Simulation summary

r²SCAN+rVV10 predicts that K2AsH (Cmcm) has a one-dimensional rms displacement of K atoms at 0 K of 0.069 Å, a one-dimensional rms displacement of As atoms at 0 K of 0.056 Å and a one-dimensional rms displacement of H atoms at 0 K of 0.181 Å.

r2SCAN meta-GGA predicts that SnAg3F7 (No. 8) (remark: signs depend on the cell's orientation) has a piezoelectric constant e11 of 0.16 C/m2, a piezoelectric constant e12 of 0.35 C/m2, a piezoelectric constant e13 of 0.00 C/m2, a piezoelectric constant e15 of -0.15 C/m2, a piezoelectric constant e24 of 0.39 C/m2 and a piezoelectric constant e26 of -0.04 C/m2.

r2SCAN meta-GGA gives W3Mo (I4/mmm) an intrinsic resistivity at 300 K of 5.5 μΩ·cm.

HSE06 with spin–orbit coupling gives electrons in Sr6N2Te3 (I4/mmm) a Seebeck coefficient S at T = 600 K and doping concentration 1e+18 cm⁻³ of -596 μV/K, a Seebeck coefficient S at T = 600 K and doping concentration 1e+19 cm⁻³ of -398 μV/K, a Seebeck coefficient S at T = 600 K and doping concentration 1e+20 cm⁻³ of -208 μV/K and a Seebeck coefficient S at T = 600 K and doping concentration 1e+21 cm⁻³ of -48 μV/K.